crystal; system; method; remark; relative Gibbs energy of the pre-reactive complex (25 °C, separated reactants as zero) [kJ mol⁻¹]; G_rel of the 1st TS (forming Si–F bond, 25 °C, zero at separated reactants) [kJ mol⁻¹]; ΔG for forming the first intermediate, an adduct, from the separate reactants at 25 °C [kJ mol⁻¹]; Gibbs free energy change from the isolated reactants to the second transition state (hydrogen transfer) at 25 °C [kJ mol⁻¹]; G_rel of intermediate 2 (adduct, 25 °C, reference: reactants at infinite separation) [kJ mol⁻¹]; ΔG(TS3, Si–O cleavage) vs. separated reactants at 25 °C [kJ mol⁻¹]
reaction in water in which HF, acting with HCl, cleaves the Si–O bond of a Si(OH)F2-OSi(OH)3 cluster used to model SiO2; 3 further explicit waters, etchant at 1 mol/L, its parts already together, associative path; LC-ωPBE-D3(BJ)/SMD//B3LYP-D4; this method missed its lab check; 18.1; 40.4; 18.3; 27.8; 28.4; 38.2